First-principles data

Calculations on a Ga dangling bond (backed by three As) with added F near the interface of HfO2 on GaAs(110) (0.9 Å into the GaAs from interface 1, the upper (110) face of GaAs against HfO2) with HSE06 (remark: one site in one model; shallow levels aren't counted; a lower structure may be missing; the passivant also bonds to other atoms) yield a thermodynamically stable charge state for all Fermi levels in the GaAs gap of 0.00 e.